First-principles data

a shorted capacitor of polar (Pca21) HfO2 (001) between Au(111) electrodes, 8 cation planes thick, fcc Au strained to fit the film, abrupt single-domain model, polarization counted from cubic fluorite
functional: HSE06 band edges on the r²SCAN+rVV10 line-up
remark: this method missed its lab check; an electrode reconstructed
electron barrier height for polarization directed away from the interface: 3.56 eV
electron SBH at the interface on the head side of the polarization vector: 3.59 eV
p-type Schottky barrier with polarisation pointing away from the interface: 2.63 eV
p-type Schottky barrier with polarisation pointing towards the interface: 2.60 eV

Cu(111)/wz-Al₀.₇₅Sc₀.₂₅N(0001)/Cu(111) heterostructure under short-circuit conditions, 8-cation-layer monodomain film, minority cations ordered in zigzag chains, sharp interfaces, fcc Cu electrodes strained to the film lattice, layer index increasing in the direction of the polarization
functional: r²SCAN+rVV10
remark: not checked against measurements
Bader charge averaged over the cations in cation plane 7: 2.27 e
Bader charge averaged over the cations in cation plane 8: 2.17 e

the gas-phase ion-pair formation e⁻ + SO(OH)2 → SO2(OH)⁺ + H⁻ + e⁻, parent molecule: sulfurous acid
functional: B2GP-PLYP-D3(BJ)//ωB97X-D3(BJ)
remark: not checked against measurements
thermodynamic energy threshold E_thr at 0 K: 12.64 eV

a-InZnO (In:Zn = 1:3), Zn atom (bonded to 4 O; 3.56 Å from the defect) at interstitial H (charge -1; as H on metal; nearest metals Zn at 1.6 Å, Zn at 1.8 Å, Zn at 1.8 Å, Zn at 2.5 Å and Zn at 3.3 Å)
functional: r²SCAN
remark: not checked against measurements; a learned potential made the glass; usually not the lowest form at this charge; without the cell's charged background, about 0.2 eV higher per unit of positive charge; with the core hole its sign may differ
initial-state contribution to the Zn 1s binding energy shift from the average over Zn atoms in the defect-free film: 0.11 eV
initial-state chemical shift of the Zn 1s XPS binding energy from the same atom's defect-free value: -0.19 eV

clean RuAl(110) slab, surface Ru atom (bonded to 6 Al and 4 Ru, and to Cl of the adsorbate; 0.2 Å above the adsorbate-free surface's top heavy atom; one of 4 alike) beside intact adsorbed WCl5, 1.00 nm⁻² coverage
functional: r²SCAN ΔSCF on r²SCAN+rVV10 geometries
remark: its lab check passed, but had no case like this; its calibration, in a metal, may not carry over; at best metastable, as a reacted form is lower; may include a change of magnetic state
BE(Ru 3d5/2) relative to the Fermi edge with single-line experimental calibration: 279.06 eV

reaction Rh(C2H4)2(Cp)* → Rh(cyclo[CCHCHCHCH])(C2H4)2* + H* on Rh(211) precovered with 15.7 H per nm², A = 1.78 nm²
functional: harmonic transition-state theory on r²SCAN+rVV10//rev-vdW-DF2
remark: the same calculation in rev-vdW-DF2 missed its lab check on clean surfaces' barriers; any barrier to entering the layer is left out; the slab's lower magnetic state isn't used; may be too fast, as any rise to the separated fragments isn't counted
log10 γ (reaction probability per gas-phase collision with the surface, no blocking by the layer, 300 °C): 0.0

InP in F-43m, no. 216, (111) CTB, rotational twin, 2% biaxial compressive strain in-plane
functional: LDA on r²SCAN geometries
−eΔφ across the fault, going toward the cation face (φ = electrostatic potential): 0.000 eV

an isolated pair of neutral Ir and Pb atoms, lowest electronic state found, head-on collision, by centre-of-mass energy
functional: scalar-relativistic CCSD(T)
remark: not checked against measurements; lacks spin-orbit coupling, which matters here
distance of closest approach at 1 eV: 1.979 Å
distance of closest approach at 3 eV: 1.913 Å
distance of closest approach at 10 eV: 1.770 Å
distance of closest approach at 30 eV: 1.568 Å
distance of closest approach at 100 eV: 1.304 Å

otherwise bare Si(001)-(2×1) with one P atom immediately beneath the site, reaction BH2* → BH* + H* (decomposition of an adsorbed fragment; the group's H moves to a surface Si atom that is three or more bonds from its site, and its B atom bonds to a surface Si atom that is two bonds from its site) at the two atoms of one dimer (Si-BH2 and Si-H), surface supercell of 2.36 nm²
functional: r²SCAN+rVV10
remark: its electronic state is in doubt; the surface rearranged as it relaxed
E_ZPE(TS) − E_ZPE(initial state): -0.09 eV

bare Ru(0001), C atom (in C2H5N; bonded to 3 H and N) of the adsorbed product of the step NMe2* → MeN=CH2* + H* (earlier: NMe2 is adsorbed alone), coverage 0.99 per nm²
functional: r²SCAN+rVV10
remark: the product may have lower forms
d_C-H: 1.10 Å
d_C-N: 1.46 Å
height relative to the topmost heavy atom of the surface before adsorption: 2.8 Å

N₂O adsorbed on the clean, buckled-dimer Si(100)-p(2×2) surface, adsorbed as the whole molecule, 0.85 per square nanometre
functional: r²SCAN+rVV10
remark: at best metastable, as a reacted form is lower in r2SCAN+rVV10
Q_Bader(adsorbate), net: -1.47 e
vacuum-level change caused by the adsorbate: 0.70 eV

gas-phase reaction Al(Me-amd)(CH3)2 → Al(CH3)3 + CH3NCNCH3, Me-amd: N,N'-dimethylacetamidinate
functional: RPBE//PBE0-D3(BJ)
remark: the same calculation in ωB97M-V missed its lab check on main-group barriers; a bond opens before this saddle, over an unknown barrier
activation enthalpy at 298 K (one step): 216.0 kJ mol⁻¹

bare Cu(111), C atom (bonded to O and W, and to Cu of the surface; one of 2 alike) of intact adsorbed W(CO)6, coverage 1.14 per nm²
functional: RPBE ΔSCF on r²SCAN+rVV10 geometries
remark: its lab check passed, but had no case like this; at best metastable, as a reacted form is lower
BE(C 1s) relative to the Fermi edge with single-line experimental calibration: 285.80 eV

amorphous SiO2 with 4.1 OH per nm², reaction O-H* + HfCp(NMe2)3 → O-Hf(C5H5)(NMe2)2* + HNMe2 (HfCp(NMe2)3 = (cyclopentadienyl)tris(dimethylamido)hafnium) at a full inhibitor layer of butyltrihydroxysilane (bound by Si(nBu)(OH)3 + H* → SiC4H11O2* + H2O; 2.8 per nm²), 1.45 nm² cell
functional: r²SCAN+rVV10
remark: an unconfirmed saddle; one patch of a glass that a learned potential made; the slab has a lower form
H–N distance between the reacting atoms in the transition state: 1.04 Å
Hf–O distance between the reacting atoms in the transition state: 2.88 Å
O–H distance between the reacting atoms in the transition state: 1.76 Å
Hf–N distance between the reacting atoms in the transition state: 2.25 Å

underdense amorphous InGaZnO₄ of density 4.75 g/cm³, In atom (neighbours O at 2.05, 2.12, 2.13 and 2.42 Å; nearest metal Zn at 2.83 Å; 2.08 Å from the defect) with the most spin in its sphere at an O vacancy (charge +1; the missing O was bonded to 1 In, 1 Ga and 1 Zn; nearest metals Zn at 1.9 Å, In at 2.1 Å, Ga at 2.1 Å, Ga at 3.1 Å and Zn at 3.7 Å)
functional: HSE06 on r²SCAN geometries
remark: not checked against measurements; a learned potential made the glass; this method's Ga and In couplings were 30 to 70% too small in two measured radicals; the isotropic part lacks core polarization; this form is never the stable one in HSE06
A_iso(¹¹⁵In): 4990 MHz
¹¹⁵In hyperfine interaction along the principal axis of weakest coupling: 4888 MHz
middle eigenvalue of the In-115 hyperfine matrix (ordered by magnitude): 4892 MHz
¹¹⁵In A-tensor principal value (largest by absolute value): 5191 MHz

the gas-phase reaction GaEt3(NHMe2) → GaEt3 + HNMe2
functional: PBE0-D3(BJ)
d(Ga-N) to the leaving ligand in the reactant: 2.174 Å
total Wiberg-Mayer bond index to the leaving ligand: 0.40
relaxed force constant of the bond that breaks: 74 N/m
net charge on the dissociating ligand in the undissociated reactant from Bader analysis: 0.11 e
vertical electronic dissociation energy (unrelaxed fragments): 112 kJ mol⁻¹